First-principles data

According to r2SCAN with spin–orbit coupling + Boltzmann transport with a constant relaxation time, Ta5N6 [No. 193] (r2SCAN-relaxed structure) (remark: the same calculation in r2SCAN missed its lab check on Hall coefficients for a constant mean free path; a component's sign depends on the scattering that is assumed) has an ordinary RH at 295 K (H ∥ a, low-field limit, negative if electron-like) of -7.75 ×10⁻¹⁰ m³/C, a low-field ordinary Hall coefficient RH at 295 K for B ∥ c of -3.76 ×10⁻¹⁰ m³/C and a direction-averaged initial slope dρ_H/dB of the ordinary Hall resistivity at 295 K (negative if electron-like) of -6.42 ×10⁻¹⁰ m³/C.

At the HSE06 + Boltzmann transport with a constant relaxation time level, Ni2Si [No. 62] (r2SCAN-relaxed structure, b < a < c) (remark: the same calculation in r2SCAN missed its lab check on Hall coefficients for a constant mean free path; the mean Hall coefficient's sign depends on the scattering that is assumed) shows an ordinary RH at 295 K (H ∥ a, low-field limit, negative if electron-like) of 0.626 ×10⁻¹⁰ m³/C, an ordinary Hall effect (OHE) coefficient in a weak b-axis magnetic field at 295 K (negative for electrons) of -2.61 ×10⁻¹⁰ m³/C, a low-field ordinary Hall coefficient RH at 295 K for B ∥ c of 2.73 ×10⁻¹⁰ m³/C and a direction-averaged initial slope dρ_H/dB of the ordinary Hall resistivity at 295 K (negative if electron-like) of 0.250 ×10⁻¹⁰ m³/C.

At the PBEsol + Boltzmann transport with a constant relaxation time level, LiMgAuSn [No. 216] (r2SCAN-relaxed structure) (remark: the same calculation in r2SCAN missed its lab check on Hall coefficients for a constant mean free path; the lattice has imaginary phonons at 295 K in one or more functionals) shows an ordinary RH (295 K, B → 0) of 7.23 ×10⁻¹⁰ m³/C.

At the r2SCAN with spin–orbit coupling + Boltzmann transport with a constant mean free path level, Nb2OsB2 [No. 128] (r2SCAN-relaxed structure) (remark: the same calculation in r2SCAN missed its lab check) shows an ordinary RH at 295 K (H ∥ a, low-field limit, negative if electron-like) of 6.40 ×10⁻¹⁰ m³/C, a low-field ordinary Hall coefficient RH at 295 K for B ∥ c of -9.49 ×10⁻¹⁰ m³/C and a direction-averaged initial slope dρ_H/dB of the ordinary Hall resistivity at 295 K (negative if electron-like) of 1.10 ×10⁻¹⁰ m³/C.

At the r2SCAN + Boltzmann transport with a constant relaxation time level, Mo2SbS2 [No. 11] (r2SCAN-relaxed structure, b < a < c) (remark: this method missed its lab check on Hall coefficients for a constant mean free path; so anisotropic that a polycrystal's value can lie far from the mean) shows a direction-averaged initial slope dρ_H/dB of the ordinary Hall resistivity at 295 K (negative if electron-like) of 1.90 ×10⁻¹⁰ m³/C.

According to LAK + Boltzmann transport with a constant mean free path, Cs-I (r2SCAN-relaxed structure) (remark: the same calculation in r2SCAN missed its lab check) has an ordinary RH (295 K, B → 0) of -7.64 ×10⁻¹⁰ m³/C.

According to r2SCAN with spin–orbit coupling + Boltzmann transport with a constant mean free path, LuPtP [No. 187] (r2SCAN-relaxed structure) (remark: the same calculation in r2SCAN missed its lab check; the lattice has imaginary phonons at 295 K in one or more functionals; a component's sign depends on the scattering that is assumed) has an ordinary RH at 295 K (H ∥ a, low-field limit, negative if electron-like) of -0.490 ×10⁻¹⁰ m³/C, a low-field ordinary Hall coefficient RH at 295 K for B ∥ c of 9.59 ×10⁻¹⁰ m³/C and a direction-averaged initial slope dρ_H/dB of the ordinary Hall resistivity at 295 K (negative if electron-like) of 2.87 ×10⁻¹⁰ m³/C.

At the HSE06 + Boltzmann transport with a constant relaxation time level, CuBe [No. 221] (r2SCAN-relaxed structure) (remark: the same calculation in r2SCAN missed its lab check on Hall coefficients for a constant mean free path) shows an ordinary RH (295 K, B → 0) of 0.295 ×10⁻¹⁰ m³/C.

According to PBEsol + Boltzmann transport with a constant relaxation time, NiCuSb2 [P-3m1] (r2SCAN structure) (remark: the same calculation in r2SCAN missed its lab check on Hall coefficients for a constant mean free path; the mean Hall coefficient's sign depends on the scattering that is assumed) has an ordinary RH at 295 K (H ∥ a, low-field limit, negative if electron-like) of -0.473 ×10⁻¹⁰ m³/C, a low-field ordinary Hall coefficient RH at 295 K for B ∥ c of 0.332 ×10⁻¹⁰ m³/C and a direction-averaged initial slope dρ_H/dB of the ordinary Hall resistivity at 295 K (negative if electron-like) of -0.204 ×10⁻¹⁰ m³/C.

At the r2SCAN with spin–orbit coupling + Boltzmann transport with a constant mean free path level, MoAl12 [No. 204] (r2SCAN-relaxed structure) (remark: the same calculation in r2SCAN missed its lab check) shows an ordinary RH (295 K, B → 0) of -5.66 ×10⁻¹⁰ m³/C.

At the r2SCAN + Boltzmann transport with a constant relaxation time level, cuprostibite (Cu2Sb) (r2SCAN-relaxed structure) (remark: this method missed its lab check on Hall coefficients for a constant mean free path) shows an ordinary RH at 295 K (H ∥ a, low-field limit, negative if electron-like) of 1.17 ×10⁻¹⁰ m³/C, a low-field ordinary Hall coefficient RH at 295 K for B ∥ c of 1.41 ×10⁻¹⁰ m³/C and a direction-averaged initial slope dρ_H/dB of the ordinary Hall resistivity at 295 K (negative if electron-like) of 1.25 ×10⁻¹⁰ m³/C.

According to r2SCAN with spin–orbit coupling + Boltzmann transport with a constant mean free path, CdI2-type HfTe2 (r2SCAN-relaxed structure) (remark: the same calculation in r2SCAN missed its lab check; without dispersion, so weakly bound layers or chains may lie too far apart; it has a gap, or nearly one, in some functional, so may be no metal; the lattice has imaginary phonons at 295 K in one or more functionals; the mean Hall coefficient's sign depends on the scattering that is assumed; so anisotropic that a polycrystal's value can lie far from the mean) has an ordinary RH at 295 K (H ∥ a, low-field limit, negative if electron-like) of -154 ×10⁻¹⁰ m³/C, a low-field ordinary Hall coefficient RH at 295 K for B ∥ c of 12.5 ×10⁻¹⁰ m³/C and a direction-averaged initial slope dρ_H/dB of the ordinary Hall resistivity at 295 K (negative if electron-like) of -98.2 ×10⁻¹⁰ m³/C.

According to PBEsol + Boltzmann transport with a constant mean free path, WAs2 [No. 12] (crystal structure from r²SCAN, cell edges b, c, a in order of increasing length) (remark: the same calculation in r2SCAN missed its lab check; a component's sign depends on the scattering that is assumed; so anisotropic that a polycrystal's value can lie far from the mean) has a direction-averaged initial slope dρ_H/dB of the ordinary Hall resistivity at 295 K (negative if electron-like) of -1.84 ×10⁻¹⁰ m³/C.

According to r2SCAN with spin–orbit coupling + Boltzmann transport with a constant relaxation time, BaPtSi [No. 198] (r2SCAN-relaxed structure) (remark: the same calculation in r2SCAN missed its lab check on Hall coefficients for a constant mean free path) has an ordinary RH (295 K, B → 0) of 10.6 ×10⁻¹⁰ m³/C.

At the r2SCAN with spin–orbit coupling + Boltzmann transport with a constant mean free path level, L10 TiGa [No. 123] (r2SCAN-relaxed structure) (remark: the same calculation in r2SCAN missed its lab check) shows an ordinary RH at 295 K (H ∥ a, low-field limit, negative if electron-like) of -0.339 ×10⁻¹⁰ m³/C, a low-field ordinary Hall coefficient RH at 295 K for B ∥ c of -0.328 ×10⁻¹⁰ m³/C and a direction-averaged initial slope dρ_H/dB of the ordinary Hall resistivity at 295 K (negative if electron-like) of -0.335 ×10⁻¹⁰ m³/C.

According to r2SCAN + Boltzmann transport with electron-phonon scattering, MgAg2Cd [No. 225] (remark: this method missed its lab check on Hall coefficients for a constant mean free path) has an ordinary RH (295 K, B → 0) of 0.325 ×10⁻¹⁰ m³/C and a Hall mobility limited by electron-phonon scattering at T = 295 K of 7.4 cm2/V·s.

According to LAK + Boltzmann transport with a constant mean free path, C14 Laves phase Li2Ca [P63/mmc] (r2SCAN structure) (remark: the same calculation in r2SCAN missed its lab check; a component's sign depends on the scattering that is assumed) has an ordinary RH at 295 K (H ∥ a, low-field limit, negative if electron-like) of 0.080 ×10⁻¹⁰ m³/C, a low-field ordinary Hall coefficient RH at 295 K for B ∥ c of -1.82 ×10⁻¹⁰ m³/C and a direction-averaged initial slope dρ_H/dB of the ordinary Hall resistivity at 295 K (negative if electron-like) of -0.555 ×10⁻¹⁰ m³/C.

According to r2SCAN + Boltzmann transport with a constant mean free path, ZrOsGe [P-62m] (r2SCAN structure) (remark: this method missed its lab check; a component's sign depends on the scattering that is assumed; so anisotropic that a polycrystal's value can lie far from the mean) has an ordinary RH at 295 K (H ∥ a, low-field limit, negative if electron-like) of -1.18 ×10⁻¹⁰ m³/C, a low-field ordinary Hall coefficient RH at 295 K for B ∥ c of -15.0 ×10⁻¹⁰ m³/C and a direction-averaged initial slope dρ_H/dB of the ordinary Hall resistivity at 295 K (negative if electron-like) of -5.80 ×10⁻¹⁰ m³/C.

According to PBEsol + Boltzmann transport with a constant mean free path, Lu2Cu2In [No. 127] (r2SCAN-relaxed structure) (remark: the same calculation in r2SCAN missed its lab check; so anisotropic that a polycrystal's value can lie far from the mean) has an ordinary RH at 295 K (H ∥ a, low-field limit, negative if electron-like) of 1.24 ×10⁻¹⁰ m³/C, a low-field ordinary Hall coefficient RH at 295 K for B ∥ c of 1.13 ×10⁻¹⁰ m³/C and a direction-averaged initial slope dρ_H/dB of the ordinary Hall resistivity at 295 K (negative if electron-like) of 1.20 ×10⁻¹⁰ m³/C.

According to RPBE + Boltzmann transport with electron-phonon scattering, PtCd [No. 123] (remark: the same calculation in r2SCAN missed its lab check on Hall coefficients for a constant mean free path; the functionals disagree on the Hall coefficient's sign) has an ordinary RH at 295 K (H ∥ a, low-field limit, negative if electron-like) of -0.801 ×10⁻¹⁰ m³/C, a low-field ordinary Hall coefficient RH at 295 K for B ∥ c of 1.33 ×10⁻¹⁰ m³/C and a direction-averaged initial slope dρ_H/dB of the ordinary Hall resistivity at 295 K (negative if electron-like) of -0.090 ×10⁻¹⁰ m³/C.

At the r2SCAN with spin–orbit coupling + Boltzmann transport with a constant mean free path level, CsCl-type HfOs (r2SCAN-relaxed structure) (remark: the same calculation in r2SCAN missed its lab check) shows an ordinary RH (295 K, B → 0) of 6.25 ×10⁻¹⁰ m³/C.

According to LAK + Boltzmann transport with a constant relaxation time, TaCr2 [No. 194] (r2SCAN-relaxed structure) (remark: the same calculation in r2SCAN missed its lab check on Hall coefficients for a constant mean free path; the mean Hall coefficient's sign depends on the scattering that is assumed) has an ordinary RH at 295 K (H ∥ a, low-field limit, negative if electron-like) of 0.071 ×10⁻¹⁰ m³/C, a low-field ordinary Hall coefficient RH at 295 K for B ∥ c of 4.59 ×10⁻¹⁰ m³/C and a direction-averaged initial slope dρ_H/dB of the ordinary Hall resistivity at 295 K (negative if electron-like) of 1.58 ×10⁻¹⁰ m³/C.

At the r2SCAN + Boltzmann transport with a constant relaxation time level, MgNi6Si6 [No. 191] (r2SCAN-relaxed structure) (remark: this method missed its lab check on Hall coefficients for a constant mean free path; a component's sign depends on the scattering that is assumed; so anisotropic that a polycrystal's value can lie far from the mean) shows an ordinary RH at 295 K (H ∥ a, low-field limit, negative if electron-like) of -1.49 ×10⁻¹⁰ m³/C, a low-field ordinary Hall coefficient RH at 295 K for B ∥ c of 1.81 ×10⁻¹⁰ m³/C and a direction-averaged initial slope dρ_H/dB of the ordinary Hall resistivity at 295 K (negative if electron-like) of -0.389 ×10⁻¹⁰ m³/C.

According to HSE06 + Boltzmann transport with a constant mean free path, Ba5Ga5Pb [P-6m2] (r2SCAN structure) (remark: the same calculation in r2SCAN missed its lab check; may not be converged) has an ordinary RH at 295 K (H ∥ a, low-field limit, negative if electron-like) of 14.5 ×10⁻¹⁰ m³/C, a low-field ordinary Hall coefficient RH at 295 K for B ∥ c of -1.08 ×10⁻¹⁰ m³/C and a direction-averaged initial slope dρ_H/dB of the ordinary Hall resistivity at 295 K (negative if electron-like) of 9.33 ×10⁻¹⁰ m³/C.

According to HSE06 + Boltzmann transport with a constant mean free path, Pt2Ga3 [P-3m1] (r2SCAN structure) (remark: the same calculation in r2SCAN missed its lab check) has an ordinary RH at 295 K (H ∥ a, low-field limit, negative if electron-like) of 3.56 ×10⁻¹⁰ m³/C, a low-field ordinary Hall coefficient RH at 295 K for B ∥ c of 4.16 ×10⁻¹⁰ m³/C and a direction-averaged initial slope dρ_H/dB of the ordinary Hall resistivity at 295 K (negative if electron-like) of 3.76 ×10⁻¹⁰ m³/C.

According to r2SCAN with spin–orbit coupling + Boltzmann transport with a constant mean free path, BaPd2Bi2 [P21/m] (r2SCAN structure, axes b < a < c) (remark: the same calculation in r2SCAN missed its lab check; without dispersion, so weakly bound layers or chains may lie too far apart; so anisotropic that a polycrystal's value can lie far from the mean) has a direction-averaged initial slope dρ_H/dB of the ordinary Hall resistivity at 295 K (negative if electron-like) of 1.80 ×10⁻¹⁰ m³/C.

At the r2SCAN + Boltzmann transport with a constant relaxation time level, La4C2Br5 [No. 71] (r2SCAN-relaxed structure, a < b < c) (remark: this method missed its lab check on Hall coefficients for a constant mean free path; without dispersion, so weakly bound layers or chains may lie too far apart; a component's sign depends on the scattering that is assumed; may not be converged; so anisotropic that a polycrystal's value can lie far from the mean; numerically unsure, as it hardly conducts in one direction) shows an ordinary RH at 295 K (H ∥ a, low-field limit, negative if electron-like) of -77.8 ×10⁻¹⁰ m³/C, an ordinary Hall effect (OHE) coefficient in a weak b-axis magnetic field at 295 K (negative for electrons) of -18.0 ×10⁻¹⁰ m³/C, a low-field ordinary Hall coefficient RH at 295 K for B ∥ c of -23.4 ×10⁻¹⁰ m³/C and a direction-averaged initial slope dρ_H/dB of the ordinary Hall resistivity at 295 K (negative if electron-like) of -39.7 ×10⁻¹⁰ m³/C.

At the HSE06 + Boltzmann transport with a constant relaxation time level, B33 HfNi [Cmcm] (r2SCAN structure, axes a < c < b) (remark: the same calculation in r2SCAN missed its lab check on Hall coefficients for a constant mean free path; a component's sign depends on the scattering that is assumed) shows an ordinary RH at 295 K (H ∥ a, low-field limit, negative if electron-like) of -5.94 ×10⁻¹⁰ m³/C, an ordinary Hall effect (OHE) coefficient in a weak b-axis magnetic field at 295 K (negative for electrons) of -0.960 ×10⁻¹⁰ m³/C, a low-field ordinary Hall coefficient RH at 295 K for B ∥ c of -3.67 ×10⁻¹⁰ m³/C and a direction-averaged initial slope dρ_H/dB of the ordinary Hall resistivity at 295 K (negative if electron-like) of -3.52 ×10⁻¹⁰ m³/C.

At the LAK + Boltzmann transport with a constant relaxation time level, LaAuAl3 [No. 107] (r2SCAN-relaxed structure) (remark: the same calculation in r2SCAN missed its lab check on Hall coefficients for a constant mean free path) shows an ordinary RH at 295 K (H ∥ a, low-field limit, negative if electron-like) of 1.42 ×10⁻¹⁰ m³/C, a low-field ordinary Hall coefficient RH at 295 K for B ∥ c of 0.406 ×10⁻¹⁰ m³/C and a direction-averaged initial slope dρ_H/dB of the ordinary Hall resistivity at 295 K (negative if electron-like) of 1.08 ×10⁻¹⁰ m³/C.

According to r2SCAN + Boltzmann transport with a constant relaxation time, Nb5Se4 [I4/m] (r2SCAN structure) (remark: this method missed its lab check on Hall coefficients for a constant mean free path) has an ordinary RH at 295 K (H ∥ a, low-field limit, negative if electron-like) of -2.22 ×10⁻¹⁰ m³/C, a low-field ordinary Hall coefficient RH at 295 K for B ∥ c of -6.20 ×10⁻¹⁰ m³/C and a direction-averaged initial slope dρ_H/dB of the ordinary Hall resistivity at 295 K (negative if electron-like) of -3.55 ×10⁻¹⁰ m³/C.

At the r2SCAN + Boltzmann transport with a constant mean free path level, BaBi3 [No. 221] (r2SCAN-relaxed structure) (remark: this method missed its lab check; without dispersion, so weakly bound layers or chains may lie too far apart; the lattice has imaginary phonons at 295 K in one or more functionals; the bands' parts of the mean Hall coefficient nearly cancel, so unequal scattering could change even its sign) shows an ordinary RH (295 K, B → 0) of 1.27 ×10⁻¹⁰ m³/C.

At the r2SCAN + Boltzmann transport with a constant relaxation time level, BaMg4Si3 [P4/mmm] (r2SCAN structure) (remark: this method missed its lab check on Hall coefficients for a constant mean free path) shows an ordinary RH at 295 K (H ∥ a, low-field limit, negative if electron-like) of 49.5 ×10⁻¹⁰ m³/C, a low-field ordinary Hall coefficient RH at 295 K for B ∥ c of -70.8 ×10⁻¹⁰ m³/C and a direction-averaged initial slope dρ_H/dB of the ordinary Hall resistivity at 295 K (negative if electron-like) of 9.40 ×10⁻¹⁰ m³/C.